CrPtPdNi (P2/m, no. 10), -1.6% biaxial strain in the (010) plane / GGA-PBEsol / net magnetic moment μ: 0.00 μB per atom
Lu2Cr2C3 (C2/m, no. 12), +1.6% biaxial strain in the (100) plane / PET-MAD-S 1.6 (machine-learned potential) / V/N: 12.7 Å^3/atom
SrCaS2O8 (R-3, no. 148), -1.6% uniaxial strain along [0001] / HSE06 hybrid DFT / V/N: 13.0 Å^3/atom
CuFeBi (P4/nmm, no. 129), +1.6% uniaxial strain along [001] / HISS / net magnetic moment μ: 0.91 μB per atom
CaAt2 (P-3m1) / r2SCAN+D3(BJ) / enthalpy of formation: -1.87 eV/atom
TaAg8 (I4/mmm), +1.6% biaxial strain in the (001) plane / AM05 / average DOS within approximately ±0.2 eV of the Fermi level: 0.649 states/eV per atom
Cs3AgGe4 (Pmmn, no. 59) / DFT-LDA / reciprocal of the direction-averaged inverse hole effective mass: 0.415 m_0
Hg2Cd3Se4Te (Imm2) / Stillinger-Weber (force field) / wavenumber of the lowest-lying optical phonon at the Brillouin zone centre (negative if imaginary): 40.84 cm⁻¹